Simulation summary

According to r2SCAN+rVV10, the band of the Si-O stretch of OH bonded to Si (mixed with the motion of the slab's own bonds; the lower in wavenumber of 2 such; one mode per cell) at the reacting site before the step O-HfI3* + H2O → O-HfI2(OH)* + HI (earlier: HfI4 binds at O-H and loses I as HI) on (101)-oriented alpha-cristobalite SiO$_2$ with 4.9 Q3 Si-OH surface sites per nm² (1.6 nm² surface cell) has a mean length of the stretching bonds of 1.634 Å, a Cartesian force constant between the bond's two atoms (along the bond) of 25.0 eV/Å² and a share of the named motion in the band of 64 %.